1. dehydrated amorphous SiO₂ surface exposing strained silicon atoms and bearing 1.4 free OH groups per square nanometer, C atom (bonded to 2 H and 2 C; one of 2 alike) of intact adsorbed trimethyl(pyrrolidino)silane, at a coverage of 0.69/nm²: r2SCAN ΔSCF on r2SCAN+rVV10 geometries (remark: its lab check passed, but had no case like this; one small patch, and a learned potential made the glass; the surface is metastable, as it has a lower form) C 1s binding energy (referenced to the vacuum level of the adsorbate-free surface, calibrated to one measured line) 290.74 eV